First-principles data

[r2SCAN meta-GGA] C2 Cr1 N4 Nb4 V1 (space group Cm), +3% equibiaxial strain in (100): average DOS within approximately ±0.4 eV of the Fermi level = 0.385 states/eV per atom, strain energy = 37.66 meV/atom, average in-plane stress (tensile positive) = 19.02 GPa